Pd3CuGa2 in #123, (110) facet, t_film = 4.4 Å by r2SCAN+SOC → average DOS within approximately ±0.2 eV of the Fermi level 0.417 states/eV per atom
MgZr3Pt2PdAl2 in Amm2 by r2SCAN+SOC → average DOS within approximately ±0.2 eV of the Fermi level 0.502 states/eV per atom
HfTi2Ga2 in P4/mbm, (100) surface, 3.6 Å film by WC → average DOS within approximately ±0.2 eV of the Fermi level 1.446 states/eV per atom
LaPdBi2 in #129, (101) facet, t_film = 8.4 Å by DFT-HSE06 → average DOS within approximately ±0.2 eV of the Fermi level 0.472 states/eV per atom
AuAgIn in I4mm, (110) surface, 7.6 Å film by DFT-HSE06 → average DOS within approximately ±0.2 eV of the Fermi level 0.348 states/eV per atom
CaMgIn in #129, (100) facet, t_film = 4.4 Å by DFT (LDA) → average DOS within approximately ±0.2 eV of the Fermi level 0.785 states/eV per atom
Ti2VSi2 in P4/mbm by PBEsol+SOC → average DOS within approximately ±0.2 eV of the Fermi level 0.549 states/eV per atom
AuSn2Bi in R-3m, (11-20) surface, 4.2 Å film by DFT-r2SCAN (remark: doubtful) → average DOS within approximately ±0.2 eV of the Fermi level 0.405 states/eV per atom
Ca3InO in P63/mmc by DFT-HSE06 → average DOS within approximately ±0.2 eV of the Fermi level 0.648 states/eV per atom
NiAgCu2 in I4/mmm, (100) surface, 9.3 Å film by r2SCAN+rVV10 → average DOS within approximately ±0.2 eV of the Fermi level 0.504 states/eV per atom
CaFeNiSi2 in I-4m2, (100) surface, 5.8 Å film by PBEsol+SOC → average DOS within approximately ±0.2 eV of the Fermi level 0.659 states/eV per atom, maximum site-projected spin moment 1.817 μ_B, magnitude of the largest atomic orbital magnetic moment 0.046 μ_B
Ag2CuAl2 in #44, (010) facet, t_film = 7.5 Å by SCAN+rVV10 → average DOS within approximately ±0.2 eV of the Fermi level 0.411 states/eV per atom
Ir4Ni5 in #139, (110) facet, t_film = 16.5 Å by DFT-r2SCAN → average DOS within approximately ±0.2 eV of the Fermi level 1.504 states/eV per atom
Hf3IrAl3Si2 in #189, (10-10) facet, t_film = 17.0 Å by r2SCAN+D3(BJ) → average DOS within approximately ±0.2 eV of the Fermi level 0.516 states/eV per atom
Ge2C in I-4m2 by DFT-r2SCAN → average DOS within approximately ±0.2 eV of the Fermi level 0.027 states/eV per atom
MnPdNiGa in #119, (100) facet, t_film = 5.7 Å by DFT-r2SCAN → average DOS within approximately ±0.2 eV of the Fermi level 0.556 states/eV per atom, degree of spin polarisation around E_F -21.04 %, maximum site-projected spin moment 4.356 μ_B
MgAgF4 in P21/c, (001) surface, 10.8 Å film by TASK → average DOS within approximately ±0.2 eV of the Fermi level 0.678 states/eV per atom
ScTi2PtN in #140, (100) facet, t_film = 5.7 Å by HISS → average DOS within approximately ±0.2 eV of the Fermi level 0.335 states/eV per atom
CaCu2In in #51 by HISS → average DOS within approximately ±0.2 eV of the Fermi level 0.314 states/eV per atom
Ag7Cu2 in C2/m by DFT-PBEsol → average DOS within approximately ±0.2 eV of the Fermi level 0.266 states/eV per atom
WHg2TlF6 in Immm, (001) surface, 9.7 Å film by rev-vdW-DF2 → average DOS within approximately ±0.2 eV of the Fermi level 1.564 states/eV per atom
EuRhSi3 in #107, (100) facet, t_film = 8.3 Å by DFT-r2SCAN → average DOS within approximately ±0.2 eV of the Fermi level 0.854 states/eV per atom, degree of spin polarisation around E_F 49.55 %, maximum site-projected spin moment 6.458 μ_B
ScNbGe in #129, (001) facet, t_film = 14.8 Å by DFT-HSE06 → average DOS within approximately ±0.2 eV of the Fermi level 0.741 states/eV per atom
Ni7Zn3 in #12 by DFT-PBEsol → average DOS within approximately ±0.2 eV of the Fermi level 0.960 states/eV per atom, degree of spin polarisation around E_F -33.06 %, maximum site-projected spin moment 0.311 μ_B